{"formula": "MgPd2Ag", "sg": "I4/mmm", "case": "spin-orbit: if heavy", "xc": "r²SCAN", "phonon-limited resistivity at 300 K along the most conductive direction (r2SCAN, with any spin-orbit correction) [uOhm cm]": 2.48, "ρ_max/ρ_min over directions (r2SCAN, SOC-corrected where applicable)": 1.46, "ρ_ph(77 K) from Ziman's formula (r2SCAN, with any SOC correction) [uOhm cm]": 0.56, "relative increase in electron-phonon resistivity with temperature at 300 K in r²SCAN (spin-orbit correction included, if any) [% per K]": 0.356, "τ_Drude(300 K) [fs]": 36.8, "intraband plasma energy at the r2SCAN level [eV]": 6.51}
{"formula": "Sc3BeB5", "sg": "P-62m", "case": "spin-orbit: if heavy", "xc": "r²SCAN", "phonon-limited resistivity at 300 K along the most conductive direction (r2SCAN, with any spin-orbit correction) [uOhm cm]": 12.63, "ρ_max/ρ_min over directions (r2SCAN, SOC-corrected where applicable)": 1.15, "ρ_ph(77 K) from Ziman's formula (r2SCAN, with any SOC correction) [uOhm cm]": 0.47, "relative temperature coefficient of the electron-phonon resistivity, d(ln ρ)/dT, at 300 K [% per K]": 0.534, "Drude relaxation time at 300 K (r2SCAN, with any spin-orbit correction) [fs]": 16.6, "unscreened free-carrier plasma energy (r2SCAN meta-GGA, any SOC correction included) [eV]": 4.61}
{"formula": "Cu7Zn2Al", "sg": "Amm2", "xc": "r²SCAN", "phonon-limited resistivity at 300 K along the most conductive direction (r2SCAN, with any spin-orbit correction) [uOhm cm]": 3.15}
{"formula": "Sc7B10S2", "sg": "P-6m2", "case": "spin-orbit: if heavy", "xc": "r²SCAN", "phonon-limited resistivity at 300 K along the most conductive direction (r2SCAN, with any spin-orbit correction) [uOhm cm]": 13.05, "ρ_max/ρ_min over directions (r2SCAN, SOC-corrected where applicable)": 3.35, "ρ_ph(77 K) from Ziman's formula (r2SCAN, with any SOC correction) [uOhm cm]": 0.53, "relative temperature coefficient of the electron-phonon resistivity, d(ln ρ)/dT, at 300 K [% per K]": 0.527, "Drude relaxation time at 300 K (r2SCAN, with any spin-orbit correction) [fs]": 17.0, "unscreened free-carrier plasma energy (r2SCAN meta-GGA, any SOC correction included) [eV]": 4.12}
{"formula": "TcSi", "sg": "P-6m2", "case": "spin-orbit: if heavy", "xc": "r²SCAN", "phonon-limited resistivity at 300 K along the most conductive direction (r2SCAN, with any spin-orbit correction) [uOhm cm]": 12.39, "ρ_max/ρ_min over directions (r2SCAN, SOC-corrected where applicable)": 3.92, "ρ_ph(77 K) from Ziman's formula (r2SCAN, with any SOC correction) [uOhm cm]": 1.94, "relative increase in electron-phonon resistivity with temperature at 300 K in r²SCAN (spin-orbit correction included, if any) [% per K]": 0.385, "Drude relaxation time at 300 K (r2SCAN, with any spin-orbit correction) [fs]": 11.8, "unscreened free-carrier plasma energy (r2SCAN meta-GGA, any SOC correction included) [eV]": 5.02}
{"formula": "211 MAX phase Zr2AlC", "case": "spin-orbit: if heavy", "xc": "r²SCAN", "phonon-limited resistivity at 300 K along the most conductive direction (r2SCAN, with any spin-orbit correction) [uOhm cm]": 17.35, "ρ_max/ρ_min over directions (r2SCAN, SOC-corrected where applicable)": 4.60, "phonon contribution to the electrical resistivity at 77 K (Ziman formula) [uOhm cm]": 3.43, "relative increase in electron-phonon resistivity with temperature at 300 K in r²SCAN (spin-orbit correction included, if any) [% per K]": 0.382, "Drude relaxation time at 300 K (r2SCAN, with any spin-orbit correction) [fs]": 13.7, "unscreened free-carrier plasma energy (r2SCAN meta-GGA, any SOC correction included) [eV]": 3.90}
{"formula": "Li7Si2", "sg": "P-3m1", "case": "spin-orbit: if heavy", "xc": "r²SCAN", "phonon-limited resistivity at 300 K along the most conductive direction (r2SCAN, with any spin-orbit correction) [uOhm cm]": 19.61, "ρ_max/ρ_min over directions (r2SCAN, SOC-corrected where applicable)": 1.87, "phonon contribution to the electrical resistivity at 77 K (Ziman formula) [uOhm cm]": 2.22, "relative increase in electron-phonon resistivity with temperature at 300 K in r²SCAN (spin-orbit correction included, if any) [% per K]": 0.416, "Drude relaxation time at 300 K (r2SCAN, with any spin-orbit correction) [fs]": 14.8, "unscreened free-carrier plasma energy (r2SCAN meta-GGA, any SOC correction included) [eV]": 3.78}
{"formula": "TiAlGe", "sg": "Cmcm", "case": "spin-orbit: if heavy", "xc": "r²SCAN", "phonon-limited resistivity at 300 K along the most conductive direction (r2SCAN, with any spin-orbit correction) [uOhm cm]": 11.44, "ρ_max/ρ_min over directions (r2SCAN, SOC-corrected where applicable)": 2.66, "phonon contribution to the electrical resistivity at 77 K (Ziman formula) [uOhm cm]": 1.85, "relative increase in electron-phonon resistivity with temperature at 300 K in r²SCAN (spin-orbit correction included, if any) [% per K]": 0.391, "Drude relaxation time at 300 K (r2SCAN, with any spin-orbit correction) [fs]": 14.6, "unscreened free-carrier plasma energy (r2SCAN meta-GGA, any SOC correction included) [eV]": 4.33}
{"formula": "Zr3TiBe2B6", "sg": "P6/mmm", "case": "spin-orbit: if heavy", "xc": "r²SCAN", "phonon-limited resistivity at 300 K along the most conductive direction (r2SCAN, with any spin-orbit correction) [uOhm cm]": 12.00, "ρ_max/ρ_min over directions (r2SCAN, SOC-corrected where applicable)": 1.39, "ρ_ph(77 K) from Ziman's formula (r2SCAN, with any SOC correction) [uOhm cm]": 0.71, "relative temperature coefficient of the electron-phonon resistivity, d(ln ρ)/dT, at 300 K [% per K]": 0.496, "Drude relaxation time at 300 K (r2SCAN, with any spin-orbit correction) [fs]": 18.2, "unscreened free-carrier plasma energy (r2SCAN meta-GGA, any SOC correction included) [eV]": 4.51}
{"formula": "Sc4N3", "sg": "C2/m", "case": "spin-orbit: if heavy", "xc": "r²SCAN", "phonon-limited resistivity at 300 K along the most conductive direction (r2SCAN, with any spin-orbit correction) [uOhm cm]": 14.06, "ρ_max/ρ_min over directions (r2SCAN, SOC-corrected where applicable)": 2.26, "phonon contribution to the electrical resistivity at 77 K (Ziman formula) [uOhm cm]": 0.76, "relative increase in electron-phonon resistivity with temperature at 300 K in r²SCAN (spin-orbit correction included, if any) [% per K]": 0.494, "Drude relaxation time at 300 K (r2SCAN, with any spin-orbit correction) [fs]": 22.5, "unscreened free-carrier plasma energy (r2SCAN meta-GGA, any SOC correction included) [eV]": 3.31}
{"formula": "Sc5Si6", "sg": "Cmmm", "xc": "r²SCAN", "phonon-limited resistivity at 300 K along the most conductive direction (r2SCAN, with any spin-orbit correction) [uOhm cm]": 12.69}
{"formula": "CaGaC3", "sg": "P6/mmm", "case": "spin-orbit: if heavy", "xc": "r²SCAN", "phonon-limited resistivity at 300 K along the most conductive direction (r2SCAN, with any spin-orbit correction) [uOhm cm]": 8.43, "ρ_max/ρ_min over directions (r2SCAN, SOC-corrected where applicable)": 9.29, "ρ_ph(77 K) from Ziman's formula (r2SCAN, with any SOC correction) [uOhm cm]": 1.57, "relative increase in electron-phonon resistivity with temperature at 300 K in r²SCAN (spin-orbit correction included, if any) [% per K]": 0.448, "Drude relaxation time at 300 K (r2SCAN, with any spin-orbit correction) [fs]": 26.9, "unscreened free-carrier plasma energy (r2SCAN meta-GGA, any SOC correction included) [eV]": 3.89}